According to LDA, FeLiF₄ (Cmmm) has a calculated electronic band gap of 0.50 eV.
At the PBEsol level, Al₂GaLuO₆ (R3m) shows a calculated electronic band gap of 2.81 eV.
At the LDA level, Sn₃Si₄Ge₂C₃ (Cm) (remark: doubtful: so small a gap may close between the k-points) shows a calculated electronic band gap of 0.02 eV.
At the PBEsol level, VMg₃O₄ (P2/c) (-3.6% biaxial strain in the (100) plane) shows a calculated electronic band gap of 1.45 eV.
At the r2SCAN-L level, WMo₅H₆ (P6̄2m) shows a calculated electronic band gap of 0.00 eV.
Measurements on InPt3 (Pm-3m) find a band gap of 0 eV (Cu3Au type, a metal, no gap). According to SCAN+rVV10, Cu3Au-type InPt₃ has a calculated electronic band gap of 0.00 eV.
According to LAK, Al6P3As2Sb (P3m1) (on the lattice of Ga6P3As2Sb) has a calculated electronic band gap of 0.84 eV.
At the HLE16 level, SbInO₃ (Pnma) shows a calculated electronic band gap of 2.61 eV.